Computed values

When a Cr interstitial defect in hafnium metal [#194] is calculated with RPBE on r2SCAN geometries, the local magnetic moment on Cr is 0 Bohr magnetons. We ran optB86b-vdW on r2SCAN geometries on vacancy-assisted Cr migration in Ru2Al3 [#139] (substituting for Al, as a complex with a vacant Al site) and found that its Cr magnetic moment in the lowest-energy configuration is 0.68 Bohr magnetons.